{"formula": "wurtzite beryllium oxide", "sg": "P63mc, no. 186", "case": "substitutional fluorine on the oxygen site (F_{O}), charge +1, atom: Be with 3 O at 1.59 to 1.60 Å and 1 F at 1.80 Å, 1.8 Å from the defect", "xc": "r2SCAN ΔSCF", "remark": "such values missed their lab check, which had only other elements", "Be 1s core-level shift relative to the perfect crystal [eV]": 1.36, "Be 1s initial-state CLS vs. defect-free bulk [eV]": 1.17, "final-state term of the Be 1s CLS (referenced to the defect-free bulk) [eV]": 0.19}